RbCeSe4 (P4/nbm); r²SCAN+rVV10; V_zz at the Rb nucleus: -2.96 ×10²¹ V/m²; EFG asymmetry (Rb): 0.00; absolute value of eQV_zz/h at the rubidium nucleus: 9.56 MHz; highest-frequency Rb NQR line: 4.78 MHz; V_zz at the Se nucleus: 54.2 ×10²¹ V/m²; EFG asymmetry (Se): 0.07
HfCo6Ge6 (P6/mmm); DFT-r2SCAN; N(E_F) including spin-orbit coupling: 0.50 per eV per atom
Na2UO3 (C2/m); r²SCAN+U; cell volume per atom: 14 Å3/atom
C4H7N3O4S (P21/c); r²SCAN+rVV10; CBM effective mass: 6.10 m_e
wadeite-type K2SnSi3O9; DFT-r2SCAN; E_f: -2.7 eV atom⁻¹
MnFe5 (Cmmm); DFT-r2SCAN; modulus of rigidity: 63.3 GPa; elastic modulus: 167 GPa; Poisson ratio (ν): 0.31; density: 7.53 g cm⁻³; bulk modulus: 149 GPa; A_U: 3.3
Sc2HfCu4Ge4 (Immm); DFT-r2SCAN; resistivity–mean free path product along the worst axis: 36.0 ×10⁻¹⁶ Ω m²
Fe14GaSi (P4/mmm); DFT-r2SCAN (remark: elastically unstable); C11: 354 GPa; C12: 36.9 GPa; C13: 114 GPa; C33: 267 GPa; C44: 70.0 GPa; C66: -16.4 GPa